Simulation summary

CrB-type WB / DFT-PBEsol / density of states within about 0.2 eV of the Fermi level: 0.401 states/eV per atom / mean Fermi velocity: 6.564 10⁵ m/s
AgCu2I4 (P-42m), under biaxial strain of +1% in the (110) plane / GFN1-xTB (tight binding) / density of states within about 0.2 eV of the Fermi level: 1.230 states/eV per atom / energy relative to the unstrained cell: 0.952 meV/atom / mean in-plane stress, positive in tension: 0.377 GPa